Simulation summary

According to MACE-MPA-0 (machine-learned potential), As4 N3 O6 Rb1 (space group P6/mmm, #191) (remark: doubtful: it includes the strain energy of another functional's geometry) has a ΔEf of -1.04 eV atom⁻¹.
At the DFT (PBEsol) level, TaCo2 (space group Fd-3m) (on the lattice of PuCo2) (remark: without LO-TO splitting) shows a maximum zone-center phonon frequency (no LO-TO splitting) of 281 1/cm.
At the DFT (r2SCAN) level, Al2 Ge1 Li2 O6 (space group C2/m, #12) (remark: doubtful: it includes the strain energy of another functional's geometry) shows a ΔEf of -2.69 eV atom⁻¹.
According to EAM (force field), Al1 Ti5 (space group Cmmm, #65) (+1.6% biaxial strain parallel to (001), zero out-of-plane strain) has an E_strained − E_unstrained of 6.457 meV atom⁻¹ and a ⟨σ∥⟩ (tension positive) of 3.615 GPa.
At the TM level, La3Fe2O3P2 (space group I4/mmm) shows a calculated VBM–CBM gap of 0.00 eV.
According to optPBE-vdW, As1 Hf6 Mn1 P1 (space group P6̄, #174) (FM ordering) (remark: doubtful: it includes the strain energy of another functional's geometry) has a ΔEf of -0.60 eV atom⁻¹.
According to DFT (LDA), Ni1 Pt3 S8 (space group R3̄m, #166) (ε_biax = +1.6% in the (101̄0) plane) has a calculated VBM–CBM gap of 0.24 eV.
At the DFT (PBEsol) level, Li1 S1 (space group F4̄3m, #216) shows a density of states within about 0.2 eV of the Fermi energy of 1.455 states/eV per atom, a Fermi velocity averaged over the Fermi surface of 2.769 10⁵ m/s and a relative energy vs. the P63/mmc polymorph of 692.8 meV atom⁻¹.
According to DFT (PBEsol), TiTaCo5Pt (space group Pmm2) has a bulk elastic modulus of 262 GPa.
According to DFT (r2SCAN), Al2 Nd1 Ni1 (space group Cmcm, #63) (uniaxially strained by -2% along [001]) has a net magnetic moment μ of 0.88 μB per atom.
At the SevenNet-0+D3(BJ) (machine-learned potential) level, La2Y3ScS9 (space group P3m1) shows a lowest optical phonon frequency at Γ (imaginary shown as negative) of 45.29 1/cm.
According to DFT (LDA), Co2 Mg2 Pb1 (space group P4/mbm, #127) has a density of states within about 0.2 eV of the Fermi energy of 0.749 states/eV per atom, a spin polarisation of the electronic states near the Fermi level of 13.71 % and a largest atomic spin magnetic moment of 0.529 Bohr magnetons.